formula	system	theory	remark	0 K thermochemical limit for the reaction [eV]
gas-phase ion-pair formation e⁻ + SeH(NMe2) → Se(NMe2)⁺ + H⁻ + e⁻	-	ωB97M-V//ωB97X-D3(BJ)	not checked against measurements	9.71
gas-phase dissociative electron attachment e⁻ + CoCp(CNMe) → Co(CNMe) + Cp⁻	CNMe: methyl isocyanide	PBE0-D3(BJ)//ωB97X-D3(BJ)	not checked against measurements	2.07
gas-phase dissociative ionization e⁻ + InMe2(OtBu) → InMe2 + OtBu⁺ (rearranged) + 2 e⁻	-	B2GP-PLYP-D3(BJ)//ωB97X-D3(BJ)	not checked against measurements	9.36
dissociative electron attachment to gas-phase VO(OH)3 yielding O⁻ and V(OH)3	-	B2GP-PLYP-D3(BJ)//ωB97X-D3(BJ)	not checked against measurements	5.41
gas-phase dissociative ionization e⁻ + Hf(NMe2)2(NEtMe) → Hf(NMe2)(NEtMe) + NMe2⁺ + 2 e⁻	-	PBE0-D3(BJ)//ωB97X-D3(BJ)	not checked against measurements; a ground state's spin is unsure; the ion is taken intact, though it has a lower isomer	12.55
dissociative ionization of gaseous SeHF into SeF + H⁺ + 2 e⁻ by electron impact	-	ωB97M-V//ωB97X-D3(BJ)	not checked against measurements	16.47
the gas-phase ion-pair formation e⁻ + W(NtBu)2(NMe2)2 → W(NtBu)2(NMe2)⁺ + NMe2⁻ + e⁻	-	ωB97M-V//ωB97X-D3(BJ)	not checked against measurements	9.80
gas-phase ion-pair formation e⁻ + Ru(allyl)I(CO)3 → RuI(CO)3⁻ + allyl⁺ + e⁻	-	ωB97M-V//ωB97X-D3(BJ)	not checked against measurements	7.88
dissociative electron attachment to gas-phase MoO2Cl(OH) yielding O⁻ and MoOCl(OH)	-	r2SCAN-D4//ωB97X-D3(BJ)	not checked against measurements	5.12
gas-phase electron-impact dissociative ionization e + WOBr4 → WOBr3⁺ + Br + 2e	-	B2GP-PLYP-D3(BJ)//ωB97X-D3(BJ)	not checked against measurements	9.86
dissociative electron attachment to gas-phase ReOF3 yielding O⁻ and ReF3	-	B2GP-PLYP-D3(BJ)//ωB97X-D3(BJ)	not checked against measurements	4.97
the gas-phase dissociative electron attachment e⁻ + GaEtCl → GaCl + C2H5⁻	-	ωB97M-V//ωB97X-D3(BJ)	not checked against measurements	0.88
WO⁺ + NH2⁻ channel in the electron-impact ion-pair dissociation of gas-phase WO(NH2)	-	CCSD(T)//ωB97X-D3(BJ)	not checked against measurements	11.00
gas-phase dissociative electron attachment e⁻ + c-C4F7 → c-C4F6⁻ + F	parent molecule: heptafluorocyclobutyl radical	PBE0-D3(BJ)//ωB97X-D3(BJ)	not checked against measurements	1.70
the gas-phase ion-pair formation e⁻ + Mo(EtCp)2H2 → Mo(EtCp)2H⁺ + H⁻ + e⁻	-	r2SCAN-D4//ωB97X-D3(BJ)	not checked against measurements; a ground state's spin is unsure	7.86
the gas-phase dissociative electron attachment e⁻ + InF3(py) → InF2(py) + F⁻	py: pyridine	B2GP-PLYP-D3(BJ)//ωB97X-D3(BJ)	not checked against measurements	1.45
dissociative ionization of gaseous LuF3 into LuF2 + F⁺ + 2 e⁻ by electron impact	-	CCSD(T)//ωB97X-D3(BJ)	not checked against measurements	23.80
the gas-phase ion-pair formation e⁻ + ZnClBr → ZnCl⁺ + Br⁻ + e⁻	-	r2SCAN-D4//ωB97X-D3(BJ)	not checked against measurements	9.66
the gas-phase ion-pair formation e⁻ + RhMe2 → RhMe⁺ + CH3⁻ + e⁻	-	CCSD(T)//ωB97X-D3(BJ)	not checked against measurements; spin-contaminated	10.22
gas-phase ion-pair formation e⁻ + GaH2(NMe2) → GaH(NMe2)⁺ + H⁻ + e⁻	-	ωB97M-V//ωB97X-D3(BJ)	not checked against measurements	9.26
gas-phase dissociative electron attachment e⁻ + n-C4H10 → nPr + CH3⁻	parent molecule: butane	ωB97M-V//ωB97X-D3(BJ)	not checked against measurements	3.72
gas-phase dissociative electron attachment e⁻ + Hdmamp → CH3C(CH2)(CH3)OH + NMe2⁻	parent molecule: 1-dimethylamino-2-methyl-2-propanol	PBE0-D3(BJ)//ωB97X-D3(BJ)	not checked against measurements	2.80
the gas-phase dissociative ionization e⁻ + CH2=CF → C2HF + H⁺ + 2 e⁻	parent molecule: 1-fluorovinyl radical	CCSD(T)//ωB97X-D3(BJ)	not checked against measurements	15.75
the gas-phase dissociative ionization e⁻ + SiHMe2 → SiHMe + CH3⁺ + 2 e⁻	-	r2SCAN-D4//ωB97X-D3(BJ)	not checked against measurements	13.02